Crystal	Space group	Method	Result	experiment
DyCl3	Cmcm	r2SCAN+rVV10	crystallographic density Dx 4.75 g/cm^3; energy relative to competing phases -791 meV atom⁻¹	DyCl3 (C2/m): density = 3.67 g/cm³ (273 K)
HfReSi	P-62m	r²SCAN	bulk modulus B 232 GPa	-
LiPd2Sb	Fm-3m	r2SCAN+rVV10	bulk modulus B 123 GPa	-
HgCd2Se3	Imm2	r2SCAN+rVV10	crystallographic density Dx 6.41 g/cm^3; energy relative to competing phases 12 meV atom⁻¹; atomisation energy per atom 2.47 eV/atom	-